According to r²SCAN+rVV10, a lone Ag ad-atom on Au(100) has a nearest-neighbour distance to Au at the preferred adsorption site of 2.72 Å, an adatom height at the lowest-energy site, relative to the outermost atom of the clean surface of 1.69 Å, a Bader charge at the lowest-energy site of 0.24 e and a size of the adatom's Hirshfeld spin moment at its lowest-energy binding site of 0.00 Bohr magnetons.